According to r2SCAN+rVV10 with HSE06 band edges, the point defect B_i in zincblende GaSb (space group F-43m, No. 216) (μi = μi(pure element) for every species) (remark: an unsure finite-size correction; a lower state may be missing; the guest may have taken a host atom's site; not checked against measurements) has an E_form (EF at midgap) of 3.71 eV and a favored charge state for the Fermi level at the gap center of 1 e. At the DFT-HSE06 level, Sb on Mo's site in 2H-MoSe2 (space group P63/mmc) (with the pure elements as reservoirs) (remark: a hybrid suits this metal reservoir poorly; not checked against measurements) shows an E_form (EF at midgap) of 4.61 eV, a favored charge state for the Fermi level at the gap center of -1 e, a formation energy at the VBM for charge state 0 of 4.84 eV, a formation energy at the VBM for charge state -1 of 5.32 eV and a formation energy at the VBM for charge state -2 of 6.72 eV. At the r2SCAN with HSE06 band edges level, the point defect W_i in diamond cubic Si (μi = μi(pure element) for every species) (remark: a lower state may be missing; not checked against measurements) shows an E_form (EF at midgap) of 3.31 eV and a favored charge state for the Fermi level at the gap center of 0.00 e. At the DFT-HSE06 level, the point defect H_i in w-AlN (μi = μi(pure element) for every species) (remark: not checked against measurements) shows an E_form (EF at midgap) of 1.76 eV, a favored charge state for the Fermi level at the gap center of 1 e, a formation energy at the VBM for charge state +1 of -1.04 eV and a formation energy at the VBM for charge state -1 of 5.41 eV. According to r2SCAN with HSE06 band edges, the point defect N_i in cubic Y2O3 (μi = μi(pure element) for every species) (remark: a lower state may be missing; not checked against measurements) has an E_form (EF at midgap) of 3.80 eV and a favored charge state for the Fermi level at the gap center of 0.00 e. According to DFT-HSE06, the point defect Cr_Hf in monoclinic HfO2 (μi = μi(pure element) for every species) (remark: a hybrid suits this metal reservoir poorly; not checked against measurements) has an E_form (EF at midgap) of 5.03 eV, a favored charge state for the Fermi level at the gap center of -1 e, a formation energy at the VBM for charge state +2 of 5.46 eV, a formation energy at the VBM for charge state +1 of 5.69 eV, a formation energy at the VBM for charge state 0 of 6.41 eV and a formation energy at the VBM for charge state -1 of 7.87 eV. At the DFT-HSE06 level, interstitial Zn in 2H-MoTe2 (space group P63/mmc) (with the pure elements as reservoirs) (remark: a lower state may be missing; not checked against measurements) shows an E_form (EF at midgap) of 1.48 eV, a favored charge state for the Fermi level at the gap center of 1 e, a formation energy at the VBM for charge state +2 of 0.42 eV, a formation energy at the VBM for charge state +1 of 0.87 eV and a formation energy at the VBM for charge state 0 of 1.58 eV. According to DFT-HSE06, the point defect Er_Zr in zircon-type ZrSiO4 (μi = μi(pure element) for every species) (remark: a lower state may be missing; a hybrid suits this metal reservoir poorly; the guest's 4f shell is frozen; not checked against measurements) has an E_form (EF at midgap) of 0.55 eV, a favored charge state for the Fermi level at the gap center of -1 e, a formation energy at the VBM for charge state +1 of 2.97 eV and a formation energy at the VBM for charge state -1 of 3.77 eV. According to r2SCAN with HSE06 band edges, the point defect Si_i in B-Ta2O5 (space group C2/c, No. 15) (μi = μi(pure element) for every species) (remark: a lower state may be missing; an unsure finite-size correction; not checked against measurements) has an E_form (EF at midgap) of -4.57 eV and a favored charge state for the Fermi level at the gap center of 4 e. At the rev-vdW-DF2 with HSE06 band edges level, the point defect Cu_Ga in beta-Ga2O3 (4i Wyckoff site, 6 O neighbours, mean distance 2.00 Å, chemical potentials set to the elemental phases) (remark: not checked against measurements) shows an E_form (EF at midgap) of 4.12 eV and a favored charge state for the Fermi level at the gap center of 0.00 e. According to DFT-HSE06, the point defect Mn_Sn in rutile SnO2 (space group P42/mnm, No. 136) (μi = μi(pure element) for every species) (remark: a hybrid suits this metal reservoir poorly; not checked against measurements) has an E_form (EF at midgap) of 0.32 eV, a favored charge state for the Fermi level at the gap center of 0.00 e, a formation energy at the VBM for charge state +1 of 0.01 eV, a formation energy at the VBM for charge state 0 of 0.32 eV and a formation energy at the VBM for charge state -1 of 2.66 eV. According to rev-vdW-DF2 with HSE06 band edges, the point defect Sn_Al in α-AlF3 (μi = μi(pure element) for every species) (remark: not checked against measurements) has an E_form (EF at midgap) of 5.96 eV and a favored charge state for the Fermi level at the gap center of 1 e. According to rev-vdW-DF2 with HSE06 band edges, the point defect Ti_i in zincblende AlAs (μi = μi(pure element) for every species) (remark: a lower state may be missing; not checked against measurements) has an E_form (EF at midgap) of 1.60 eV and a favored charge state for the Fermi level at the gap center of 1 e. At the rev-vdW-DF2 with HSE06 band edges level, the point defect Pt_Si in beta-Si3N4 (μi = μi(pure element) for every species) (remark: not checked against measurements) shows an E_form (EF at midgap) of 8.01 eV and a favored charge state for the Fermi level at the gap center of -1 e. At the DFT-HSE06 level, the point defect Gd_Cu in cuprite (Cu2O) (μi = μi(pure element) for every species) (remark: the guest's 4f shell is frozen; not checked against measurements) shows an E_form (EF at midgap) of -2.30 eV, a favored charge state for the Fermi level at the gap center of 2 e, a formation energy at the VBM for charge state +2 of -4.33 eV and a formation energy at the VBM for charge state +1 of -2.99 eV. At the DFT-HSE06 level, interstitial Ar in zinc-blende InP (space group F-43m) (with the pure elements as reservoirs) (remark: a lower state may be missing; not checked against measurements) shows an E_form (EF at midgap) of 4.13 eV, a favored charge state for the Fermi level at the gap center of 0.00 e and a formation energy at the VBM for charge state 0 of 4.13 eV. According to rev-vdW-DF2 with HSE06 band edges, Na on Ti's site in rutile TiO2 (space group P42/mnm) (with the pure elements as reservoirs) (remark: not checked against measurements) has an E_form (EF at midgap) of 6.37 eV and a favored charge state for the Fermi level at the gap center of -3 e. According to rev-vdW-DF2 with HSE06 band edges, the point defect Co_i in zincblende AlP (space group F-43m, No. 216) (μi = μi(pure element) for every species) (remark: a lower state may be missing; not checked against measurements) has an E_form (EF at midgap) of 1.73 eV and a favored charge state for the Fermi level at the gap center of 1 e. At the rev-vdW-DF2 with HSE06 band edges level, interstitial N in alpha-GeSe (space group Pnma) (with the pure elements as reservoirs) (remark: a lower state may be missing; not checked against measurements) shows an E_form (EF at midgap) of 1.87 eV and a favored charge state for the Fermi level at the gap center of -1 e. At the rev-vdW-DF2 with HSE06 band edges level, the point defect Cl_Te in rhombohedral Bi2Te3 (space group R-3m, No. 166) (at the 3a Wyckoff position, CN = 6 (Bi), d_avg = 3.27 Å, Δμi = 0 for all exchanged species, referenced to the pure elements) (remark: not checked against measurements) shows an E_form (EF at midgap) of -1.07 eV and a favored charge state for the Fermi level at the gap center of 1 e. At the rev-vdW-DF2 with HSE06 band edges level, the point defect Si_i in wurtzite InN (space group P63mc, No. 186) (μi = μi(pure element) for every species) (remark: an unsure finite-size correction; a lower state may be missing; not checked against measurements) shows an E_form (EF at midgap) of -0.86 eV and a favored charge state for the Fermi level at the gap center of 4 e. According to r2SCAN with HSE06 band edges, the point defect H_O in cubic perovskite SrTiO3 (μi = μi(pure element) for every species) (remark: not checked against measurements) has an E_form (EF at midgap) of 2.79 eV and a favored charge state for the Fermi level at the gap center of 1 e. At the r2SCAN+rVV10 with HSE06 band edges level, the point defect Ta_Zn in zincblende ZnTe (μi = μi(pure element) for every species) (remark: not checked against measurements) shows an E_form (EF at midgap) of 2.98 eV and a favored charge state for the Fermi level at the gap center of 1 e. At the rev-vdW-DF2 with HSE06 band edges level, the point defect La_Si in 4H-SiC (at the 2a Wyckoff position, CN = 4 (C), d_avg = 1.88 Å, Δμi = 0 for all exchanged species, referenced to the pure elements) (remark: not converged with the cell's size; not checked against measurements) shows an E_form (EF at midgap) of 5.55 eV and a favored charge state for the Fermi level at the gap center of -1 e.